Calculated properties

Crystal & System & Theory & Mean bond length of Ca [Å] \\
\hline
wurtzite ZnO with Ca on 8.33% of the cation sites & (0001) film at +3% biaxial strain, one quasi-random Zn44Ca4O48 cell & r2SCAN+rVV10 & 2.241 \\